According to r²SCAN, Ba3InGa (C2/m) has a ρλ figure of merit along the worst transport axis of 184 ×10⁻¹⁶ Ω m² and a current spin polarization of -16 %. At the r²SCAN level, orthorhombic Sc2PtB6 (Pbam) shows a ρλ figure of merit along the worst transport axis of 33.4 ×10⁻¹⁶ Ω m². According to r²SCAN, hexagonal Ti4Al3 (P6/mmm) has a ρλ figure of merit along the worst transport axis of 21.1 ×10⁻¹⁶ Ω m². At the r²SCAN+rVV10 level, tetragonal Sr2Pd3BiSb4 (P-4m2) shows a ρλ figure of merit along the worst transport axis of 53.7 ×10⁻¹⁶ Ω m². At the r²SCAN level, tetragonal SrNiRhAs2 (P4/nmm) shows a ρλ figure of merit along the worst transport axis of 34.6 ×10⁻¹⁶ Ω m². At the r²SCAN level, TaVCoPt (Pmmm) shows a ρλ figure of merit along the worst transport axis of 18.4 ×10⁻¹⁶ Ω m². At the r²SCAN level, orthorhombic Ca2Co2Ir3B4 (Fmmm) shows a ρλ figure of merit along the worst transport axis of 19.0 ×10⁻¹⁶ Ω m². According to r²SCAN, BaCaSi2 (Amm2) has a ρλ figure of merit along the worst transport axis of 80.5 ×10⁻¹⁶ Ω m². According to r²SCAN, monoclinic Rh2PtZn (Cm) has a ρλ figure of merit along the worst transport axis of 14.7 ×10⁻¹⁶ Ω m². According to r²SCAN, Ni2Pd3Cu4 (C2/m) has a ρλ figure of merit along the worst transport axis of 16.7 ×10⁻¹⁶ Ω m². According to r²SCAN, orthorhombic Zr3RhPt2ZnIn2 (Amm2) has a ρλ figure of merit along the worst transport axis of 44.9 ×10⁻¹⁶ Ω m². According to r²SCAN, hexagonal Sc3CoRu2Ga3 (P-62m) has a ρλ figure of merit along the worst transport axis of 23.5 ×10⁻¹⁶ Ω m² and a current spin polarization of 12 %. At the r²SCAN level, orthorhombic Ba3Zn4 (Cmcm) shows a ρλ figure of merit along the worst transport axis of 35.9 ×10⁻¹⁶ Ω m². At the r²SCAN level, orthorhombic TaNbPt (Fmm2) shows a ρλ figure of merit along the worst transport axis of 12.7 ×10⁻¹⁶ Ω m². At the r²SCAN level, monoclinic MgPt2Si2 (C2/m) shows a ρλ figure of merit along the worst transport axis of 23.0 ×10⁻¹⁶ Ω m². At the r²SCAN level, omega-phase FeCu2Al7 shows a ρλ figure of merit along the worst transport axis of 33.7 ×10⁻¹⁶ Ω m².